freestanding (011)-oriented Hf0.5Zr0.5O2 thin film 8 cation layers thick, cut from the ferroelectric orthorhombic Pca2_1 phase, polarization along c, Hf and Zr on alternating planes, (1×2) surface cell of 75 Å² with 3 OH⁻ bound to the positive side and 3 H⁺ to the negative side by r²SCAN+rVV10 (remark: not checked against measurements; it may have no barrier to the lower form; sensitive to the arrangement of H; only metastable; the k-mesh can miss a band edge) -> bulk-referenced electron affinity (positive polarization face) 1.96 eV, bulk-based EA of the negatively polarized surface 2.14 eV
nonpolar o-phase (Pbcn) ZrO2 (010) film with 6 layers of metal ions and vacuum on both sides, indices for (a, b, c) = (5.0, 5.6, 5.2) Å, 2 H2O(ads) per 26 Å² on each side by r²SCAN+rVV10 (remark: not checked against measurements; the Pbcn crystal isn't quite a minimum; it may have no barrier to the lower form; sensitive to the arrangement of H; only metastable; the k-mesh can miss a band edge) -> E_vac − E_CBM(bulk) averaged over both faces 1.21 eV